Calculated properties

When a surface Hf atom (bonded to 5 F and 3 O; 2.0 Å below the adsorbate-free surface's top heavy atom) beside intact adsorbed acetylacetone (enol) on fluorinated monoclinic HfO2(-111), with 18.3 F per nm² (coverage 0.76 per nm²) is calculated with PBEsol ΔSCF on r²SCAN+rVV10 geometries (remark: its lab check passed, but had no case like this; the surface is metastable, as it has a lower form; a bond of the surface opens; less sure for a transition metal in a compound), the Hf 4f7/2 binding energy shift relative to the substrate peak is 0.85 eV.